First-principles data

r²SCAN run on diffusion of the Si vacancy along the coincidence interface of Si-terminated CoSi2(111) with N-terminated wurtzite AlN(000-1), lattices matched 9:13 by surface cells, in-plane rotation 13.9°, AlN lattice strained to fit by 0.7% and 0.7% (remark: this method missed its lab check; an idealized interface) finished: segregation energy referenced to the identical defect in bulk CoSi2 (negative values favor segregation) = -1.97 eV
RPBE run on diffusion of the interstitial C along the Σ5 (310)[001] symmetric tilt grain boundary in fluorite CoSi2 (remark: not checked against measurements; the defect's lowest form includes an antisite, and might come apart; some host atoms leave their sites in the lowest form) finished: segregation energy referenced to the identical defect in bulk CoSi2 (negative values favor segregation) = -1.20 eV